Computed values

Task: estimate the DFT-r2SCAN result for the Σ17 (223)[1-10] symmetric tilt grain boundary in bcc Nb.
Answer: shortest Nb–Nb interatomic distance 2.51 angstrom